First-principles data

## GaSc<sub>2</sub>B<sub>2</sub>P<sub>4</sub>N in Imm2
PET-MAD-S 1.6 (machine-learned potential) results
frequency of the lowest Γ-point optical mode (negative values denote imaginary frequencies): 62.33 1/cm

## PdCu<sub>2</sub>Ag in P4/mmm
HSE06 results
frequency of the lowest Γ-point optical mode (negative values denote imaginary frequencies): 100.6 1/cm

## NaH<sub>2</sub>I in P2<sub>1</sub>/m
PET-MAD-S 1.6+D3(BJ) (machine-learned potential) results
remark: doubtful
frequency of the lowest Γ-point optical mode (negative values denote imaginary frequencies): 37.78 1/cm

## SiSn in P63mc, +3% biaxial strain in the (0001) plane
PBEsol results
frequency of the lowest Γ-point optical mode (negative values denote imaginary frequencies): 46.90 1/cm

## CO<sub>2</sub> in P4<sub>2</sub>/mnm, at 1.5 GPa
r²SCAN+D3(BJ) results
frequency of the lowest Γ-point optical mode (negative values denote imaginary frequencies): 124.3 1/cm

## CdPbP<sub>2</sub> in P-4m2
SevenNet-l3i5 (machine-learned potential) results
frequency of the lowest Γ-point optical mode (negative values denote imaginary frequencies): 53.28 1/cm

## Sc<sub>4</sub>AgNi<sub>2</sub>Cd in R-3m
PET-OMat-S (machine-learned potential) results
frequency of the lowest Γ-point optical mode (negative values denote imaginary frequencies): 40.30 1/cm

## Co<sub>5</sub>Si<sub>6</sub> in Immm
PET-OMat-S (machine-learned potential) results
frequency of the lowest Γ-point optical mode (negative values denote imaginary frequencies): 130.6 1/cm